Simulation summary

| crystal | system | theory | remark | minimum segregation energy over all sites, relative to a substitutional site in bulk W (negative if bound) [eV] |
|---|---|---|---|---|
| Cl impurity at the Σ9 (221)[1-10] symmetric tilt grain boundary in body-centered cubic W | one solute atom per 0.90 nm² | RPBE | the same calculation in r2SCAN missed its lab check | -3.08 |